Simulation summary

Calculations on the (010) surface of Hf2ZrTiN4 in C2/m (7.9 Å film) with DFT-PBEsol yield a workfunction of 3.3 eV.

Calculations on the (11-20) surface plane of AgCuAl2 in P-6m2 (4.3 Å film) with DFT-PBEsol yield a workfunction of 4.4 eV.

With WC, we obtain for a chlorine-for-tellurium substitution (6-fold site) in a sheet of GeIn2Te4 (25% Cl) (remark: doubtful) a workfunction of 4.5 eV.

Calculations on the (001) surface of Hf2TiCN2 in I4/mmm (6.9 Å film) with DFT (LDA) yield a workfunction of 2.8 eV.

Calculations on a (11-20) thin film of dicalcium nitride (Ca2N) (about 9 Å thick) with DFT-PBE yield a workfunction of 2.3 eV.

With PW91, we obtain for the (11-20) surface plane of PdPtTe2 in R3m (6.0 Å film) a workfunction of 4.9 eV.

Calculations on the (010) surface plane of WSiGe in Cmmm (15.9 Å film) with DFT-PBE yield a workfunction of 4.4 eV.

Calculations on the (100) surface plane of AgCuAu2Sn2 in Immm (4.0 Å film) with DFT-PBE yield a workfunction of 4.1 eV.

With DFT-PBE, we obtain for the (110) surface of ZrCrRu2 in P4/mmm (6.7 Å film) a workfunction of 4.3 eV.

With DFT-r2SCAN, we obtain for the (11-20) surface of SrGe2 in P-3m1 (10.3 Å film) a workfunction of 3.6 eV.

Calculations on a free-standing 2D crystal of TiSTe with DFT (LDA) (remark: doubtful) yield a workfunction of 5.3 eV.

With DFT-PBE, we obtain for the (110) surface plane of Al2MnCu in P4/mmm (8.0 Å film) a workfunction of 4.6 eV.

Calculations on the (110) surface plane of NbWCr2N2 in P4mm (8.5 Å film) with DFT-PBE (remark: doubtful) yield a workfunction of 3.9 eV.

Calculations on the (001) surface plane of PtCu2Al2 in C2/m (4.5 Å film) with DFT-PBE yield a workfunction of 4.1 eV.

Calculations on the (010) surface of Si4C3Ge in Cm (4.8 Å film) with DFT-PBE yield a workfunction of 5.0 eV.

With DFT (LDA), we obtain for the (100) surface plane of ZrVNi4 in C2/m (15.5 Å film) a workfunction of 4.9 eV.

Calculations on the (100) surface plane of MgGaN in P4/nmm (4.8 Å film) with DFT-PBEsol (remark: doubtful) yield a workfunction of 4.2 eV.

With DFT-PBEsol, we obtain for the (110) surface plane of Ta2W2TiC5 in I4/mmm (4.4 Å film) a workfunction of 3.7 eV.

Calculations on a sheet of ZnGeSb2 in P-4m2 (2 layers) with rev-vdW-DF2 yield a workfunction of 4.6 eV.

Calculations on the (010) surface plane of PtNiSi2 in Pmc21 (5.8 Å film) with AM05 yield a workfunction of 4.5 eV.

Calculations on a (100) thin film of PdNiGe2 (about 9 Å thick (on the ordered crystal's own axes), with Co for the outermost Ni) with DFT-r2SCAN yield a workfunction of 4.7 eV.

Calculations on the (010) surface plane of alpha-molybdenum digermanide (6.9 Å film) with DFT-PBE yield a workfunction of 4.5 eV.

Calculations on the (10-10) surface plane of hafnium nitride (HfN) in P63/mmc (8.1 Å film) with DFT (LDA) yield a workfunction of 3.3 eV. Experimentally, HfN (Fm-3m) has a work function of 3.7 eV.

Calculations on a free-standing 2D crystal of TaSn3Se8 in P2/m (2 layers) with r²SCAN+rVV10 yield a workfunction of 5.4 eV.

With DFT-r2SCAN, we obtain for the (10-10) surface of hexagonal NiSe in P63/mmc (15.8 Å film) a workfunction of 5.2 eV.

Calculations on the (110) surface plane of zinc-blende gallium bismuthide in F-43m (6.8 Å film) with DFT-PBE yield a workfunction of 4.2 eV.

With DFT-PBEsol, we obtain for the (001) surface plane of MoCo2B4 in Immm (12.4 Å film) a workfunction of 5.1 eV.

Calculations on the (10-10) surface plane of Mn3Ir in P63/mmc (4.4 Å film) with DFT-PBEsol (remark: doubtful) yield a workfunction of 5.1 eV.

Calculations on the (11-20) surface plane of LaY in R3m (3.7 Å film) with DFT-PBEsol yield a workfunction of 1.9 eV.

Calculations on the (11-20) surface plane of WMoN2 in P3m1 (8.7 Å film) with DFT-PBE yield a workfunction of 4.2 eV.

With DFT-PBE, we obtain for the (101) surface of BaCr2As2 in I4/mmm (11.8 Å film) (remark: not the ground state) a workfunction of 3.9 eV.

With DFT-PBEsol, we obtain for the (001) surface plane of AgCu2Sn in Cmcm (6.6 Å film) a workfunction of 4.6 eV.